Calculated properties

compound  symmetry  case  experiment  theory  remark  result
(10-10)-oriented trigonal Pb2 Se1 Sn1 Te2 surface  P-3m1  11.5 Å thick film  -  HSE06  -  calculated smallest direct gap 0.713 eV
(010)-oriented orthorhombic Hf1 O4 Sn1 surface  Cmmm  10.3 Å thick film  -  PBE  -  mean nearest-neighbour (NN) spacing 2.040 Å; film thickness (nucleus to nucleus) 9.600 Å; minimum nearest-neighbour distance 1.998 Å
(110)-oriented orthorhombic Co1 Ni1 Si2 surface  Pmm2  6.5 Å thick film  -  PBEsol  -  mean density of states in a window of roughly ±0.2 eV centred on E_F 0.628 states/eV per atom; highest spin magnetic moment among all atomic sites 0.000 μB
(11-20)-oriented rhombohedral Ag1 Au1 surface  R-3m  7.2 Å thick film  -  vdW-DF  -  mean density of states in a window of roughly ±0.2 eV centred on E_F 0.309 states/eV per atom
trigonal Ga2 Se1 Te1  P-3m1  atomically thin sheet, 1L  -  PET-OMAD-S+D3(BJ) (machine-learned potential)  -  cleaving energy 0.5 J/m²
(100)-oriented tetragonal S2 Sc2 Se1 surface  I-4m2  7.6 Å thick film  -  HSE06+D3(BJ)  -  electron affinity (EA) 4.8 eV
cubic aluminium phosphide  -  -  formation enthalpy = -39.3 kcal/mol, or -0.852 eV/atom (298 K)  PBEsol  -  E_f -0.6 eV/atom
(0001)-oriented rhombohedral Ga1 In1 O3 surface  R-3  4.7 Å thick film  -  PBEsol  -  electron affinity (EA) 4.0 eV
hexagonal Cu6 Ge1 Zn1  P-6m2  neutral v_Cu (site 1 of 2), 24-atom cell, μ_i = μ_i(pure element)  -  PBEsol  -  defect formation energy 0.7 eV
cubic zinc telluride  F-43m  -  band gap = 2.26 eV (bulk)  HSE06@PBE  -  calculated max. energy gap near E_F 2.168 eV; calculated energy of the lowest unoccupied state relative to the highest occupied state 2.168 eV
HfTiO4  P21  (100) surface, 14.8 Å film  -  PBE+U  doubtful: it includes the strain energy of another functional's geometry  γ_surf 1.4 J/m²
tetragonal Ca1 F8 Mg1 Sr2  I4/mmm  -  -  SevenNet-0 (machine-learned potential)  -  E_f -3.7 eV/atom
K2ClBr  P4/mmm  (110) surface, 6.6 Å film  -  HSE06@PBE  -  E_vac − E_VBM 7.1 eV
orthorhombic Hf3 O8 Ti1  Immm  -  -  LDA  -  E_f -3.7 eV/atom
InBNSb  P3m1  (11-20) surface, 3.6 Å film  -  r²SCAN  -  E_vac − E_VBM 4.6 eV
Zn2Al5  C2/m  neutral Zn interstitial, 35-atom cell  -  LDA  -  mean density of states in a window of roughly ±0.4 eV centred on E_F 0.361 states/eV per atom
lithium iodide  -  (110)-oriented film, around 11 angstroms thick, outermost iodine swapped out for hydrogen  -  PBEsol  -  E_vac − E_VBM 4.1 eV
(11-20)-oriented hexagonal Mo1 N2 Nb1 surface  P-6m2  4.4 Å thick film  -  PBEsol  -  mean density of states in a window of roughly ±0.2 eV centred on E_F 0.681 states/eV per atom
β-titanium(III) chloride  -  neutral C_i, 24-atom cell, Ti-rich growth conditions  -  r²SCAN+rVV10  doubtful: it includes the strain energy of another functional's geometry  defect formation energy 3.7 eV
NiCu5  C2/m  (100) surface, 8.2 Å film  -  LDA  -  WF 5.2 eV
triclinic Al2 Ga3 In1 N6  P1  -  -  PBEsol  -  electron effective mass 0.20 m0
rhombohedral Al1 Ga1 P1 Sb1  R3m  -  -  PET-OMat-S (machine-learned potential)  -  elastic stiffness coefficient c44 27.55 GPa; VRH Poisson's ratio 0.257; empirical Vickers hardness estimate 5.094 GPa; longitudinal acoustic velocity (polycrystalline average) 5.000 km s⁻¹; transverse sound velocity v_t of the polycrystalline aggregate 2.860 km s⁻¹; Θ_D (elastic) 323.1 K
(100)-oriented monoclinic Mo5 Ti1 surface  P2/m  5.5 Å thick film  -  WC  -  WF 3.4 eV
tetragonal strontium titanium oxide  P4/mmm  ε_biaxial = +1%, strain plane (001)  unstrained SrTiO3 (Pm-3m): band gap = 3.2 eV (bulk)  RPBE  -  calculated max. energy gap near E_F 1.836 eV; calculated energy of the lowest unoccupied state relative to the highest occupied state 1.836 eV